Relaxed structures from a DFT study of the aqueous cleavage of the Ge-Si bond of Ge(SiH3)2(OH)-SiH3 (a cluster model of SiGe) by NH2O⁻; 3 further explicit waters

They can include metastable forms and fragments. Learned potentials proposed many of the starting structures.

The reactants' complex (1 Ge, 18 H, 1 N, 5 O and 3 Si atoms, charge -1, singlet), relaxed in B3LYP-D4 in a continuum of water:
28
pbc="F F F"
O -0.402 0.878 -0.271
Ge 0.883 -0.339 -0.552
Si 2.436 -0.277 1.286
Si 2.029 0.183 -2.604
Si -0.069 -2.546 -0.705
O -0.465 1.524 2.204
N -1.125 0.451 2.877
O -0.09 3.107 -1.61
O -2.758 0.241 -1.121
O -3.078 -0.959 1.403
H -0.476 1.267 1.212
H 2.964 1.099 1.489
H 1.797 -0.725 2.553
H 3.589 -1.178 1.013
H 1.064 0.3 -3.731
H 3.003 -0.892 -2.94
H 2.777 1.464 -2.499
H -1.163 -2.592 -1.712
H 0.982 -3.517 -1.118
H -0.618 -2.992 0.602
H -1.64 0.89 3.646
H -0.392 -0.111 3.325
H -0.185 2.249 -1.081
H 0.783 3.448 -1.371
H -2.645 -0.388 -1.848
H -1.811 0.489 -0.834
H -3.032 -0.595 0.492
H -2.36 -0.479 1.895

The products' complex (1 Ge, 18 H, 1 N, 5 O and 3 Si atoms, charge -1, singlet), relaxed in B3LYP-D4 in a continuum of water:
28
pbc="F F F"
O -0.768 -0.779 0.632
Ge 0.873 -0.523 0.072
Si 1.49 -2.078 -1.665
Si 1.426 1.803 -0.301
Si -2.051 0.793 -2.503
O 2.057 -1.116 1.401
N 1.991 -0.351 2.615
O -2.047 1.178 1.688
O -1.956 -2.87 -0.381
O 0.252 1.85 3.128
H -2.557 -0.598 -2.423
H 0.532 -1.984 -2.796
H 1.48 -3.47 -1.143
H 2.853 -1.775 -2.178
H 1.947 1.955 -1.686
H 0.239 2.68 -0.15
H 2.488 2.248 0.639
H -2.553 1.582 -1.353
H -2.519 1.415 -3.768
H -0.569 0.782 -2.492
H 2.953 -0.05 2.799
H 1.771 -1.03 3.351
H -2.246 1.801 0.974
H -1.547 0.405 1.232
H -2.3 -2.573 -1.235
H -1.496 -2.052 0.006
H 0.839 1.085 2.901
H -0.582 1.672 2.636

An intermediate (1 Ge, 18 H, 1 N, 5 O and 3 Si atoms, charge -1, singlet), relaxed in B3LYP-D4 in a continuum of water:
28
pbc="F F F"
O 1.419 2.996 0.826
Ge 0.671 1.208 0.35
Si 2.281 0.074 1.71
Si -1.482 1.754 1.247
Si 1.04 1.678 -1.965
O -0.235 -0.729 -0.245
N 0.58 -1.727 -0.849
O -2.391 -0.516 -1.757
O -1.103 -1.887 1.991
O -1.431 -3.272 -1.945
H 1.342 3.164 1.777
H 3.663 0.366 1.24
H 2.123 -1.405 1.769
H 2.163 0.6 3.098
H -2.517 0.697 1.121
H -1.99 2.975 0.561
H -1.34 2.089 2.692
H 1.034 0.458 -2.815
H -0.046 2.571 -2.454
H 2.334 2.379 -2.182
H 1.149 -1.275 -1.575
H 1.243 -2.061 -0.142
H -3.13 -0.359 -1.152
H -1.581 -0.566 -1.162
H -0.793 -1.447 1.147
H -0.344 -2.414 2.281
H -0.619 -2.839 -1.551
H -2.038 -2.512 -2.015

An intermediate (1 Ge, 18 H, 1 N, 5 O and 3 Si atoms, charge -1, singlet), relaxed in B3LYP-D4 in a continuum of water:
28
pbc="F F F"
O 0.77 -0.902 0.906
Ge 1.203 0.79 0.397
Si 2.393 0.771 -1.691
Si 1.87 1.902 2.411
Si 0.535 -2.591 -1.902
O -0.397 1.596 -0.09
N -1.169 1.966 1.07
O -3.47 -0.685 0.384
O -1.937 0.165 -1.824
O -1.52 -1.247 2.317
H 0.707 -1.495 0.083
H 2.991 2.117 -1.891
H 1.459 0.483 -2.806
H 3.474 -0.241 -1.638
H 3.327 1.69 2.613
H 1.604 3.354 2.276
H 1.133 1.341 3.568
H 1.665 -2.724 -2.916
H -0.491 -1.989 -2.868
H 0.026 -4.027 -1.982
H -1.985 1.344 1.06
H -1.526 2.901 0.852
H -2.953 -0.428 -0.412
H -2.791 -0.903 1.062
H -1.384 -0.579 -2.127
H -1.336 0.705 -1.254
H -1.533 -2.179 2.582
H -0.666 -1.134 1.823

A reactant or product on its own (1 Ge, 9 H, 1 N, 2 O and 2 Si atoms, singlet), relaxed in B3LYP-D4 in a continuum of water:
15
pbc="F F F"
N -2.035 0.3 -1.23
O -0.618 0.317 -1.502
Ge 0.324 -0.312 -0.047
O 0.281 -2.134 -0.184
Si 2.598 0.264 -0.552
Si -0.914 0.404 1.885
H -2.364 1.231 -1.506
H -2.432 -0.349 -1.916
H -0.546 -2.513 0.154
H 3.483 -0.343 0.472
H 2.738 1.74 -0.528
H 2.947 -0.258 -1.897
H -0.005 0.405 3.06
H -2.038 -0.53 2.139
H -1.418 1.778 1.653
